HfS2Sn [R-3m, No. 166] was studied in DFT (PBEsol) (remark: without LO-TO splitting), where its highest zone-center phonon equals 349 cm-1.
Au3Rh2Y3 [P-62m, No. 189] was studied in MACE-MPA-0 (machine-learned potential) (remark: without LO-TO splitting), where its highest zone-center phonon equals 167 cm-1.